DFT results

unsupported 2-cation-layer ZrO2 (001) slab cleaved from the tetragonal P42/nmc phase, indexed on a 3.6 × 3.6 × 5.2 Å cell, with 2 H2O taken up on each face per 26 Å² cell | r2SCAN+rVV10 (remark: not checked against measurements; it may have no barrier to the lower form; sensitive to the arrangement of H; only metastable) | cation interlayer relaxation Δd_1,2 vs. bulk (counted from the higher-E_vac surface): -1.9 %